Computed values

formula & system & method & remark & result \\
\hline
Ta4SeS & sheet & PW91 & doubtful & work function φ 3.7 eV \\
Rb₂S & (111) slab, approximately 9 Å thick, with K on the outermost Rb sites & DFT-r2SCAN & - & theoretical VBM–CBM gap 2.3 eV \\